Computed values

According to DD-r2SCANH, tricalcium silicate (Ca3SiO5) (space group No. 140) has a calculated E_gap of 7.4 eV. According to r²SCAN, the (201) facet of potassium metatitanate (K2TiO3) (space group No. 63) has a surface energy of 0.5 J/m². At the r2SCAN+U level, Dy2BiFeO7 (space group No. 74) (remark: 4f moments left out) shows a magnetic moment of 0.0 Bohr magnetons per atom. At the r2SCAN+rVV10 level, Ag16PdSn7Se16S8 (space group P1) shows a magnetic moment of 0.0 Bohr magnetons per atom. At the r²SCAN level, LiNb2O5 (100) (space group No. 65) shows a WF of 3.0 eV. At the r²SCAN level, BaIn2 (011) (space group No. 74) shows a r2SCAN energy change on adsorption of N2 without dissociation of -0.20 eV. According to HSE, rock-salt BaTe (space group Fm-3m) has a calculated smallest direct gap of 2.71 eV. At the r²SCAN level, matlockite-type barium hydride chloride shows a magnetic moment of 0.0 Bohr magnetons per atom. At the r²SCAN level, V3AlC2 (10-12) (space group No. 194) shows a WF of 3.8 eV. At the r²SCAN level, face-centered cubic cobalt (331) shows a surface energy of 2.7 J/m². In experiments on Co (Fm-3m), the mean surface energy is 2.282 J/m² (high temperature, near melting point). At the HSE level, La7Ga16WO36 (space group No. 8) shows a calculated smallest direct gap of 1.85 eV. According to vdW-DF3-opt2, Hf3Te2 (space group I4/mmm) has a cell volume per atom of 24 Å3/atom. At the HSE level, Ni2V4O9 (space group No. 165) shows a magnetic moment of 0.0 Bohr magnetons per atom. At the r²SCAN level, Ir2ZnSi (space group No. 123) shows a magnetic moment of 0.0 Bohr magnetons per atom. According to GGA-PBEsol, Mg31Ru32SiP32 (space group Cm) has a cell volume per atom of 14 Å3/atom. At the r²SCAN level, ZrCuSiAs (103) (space group No. 129) shows a WF of 4.2 eV.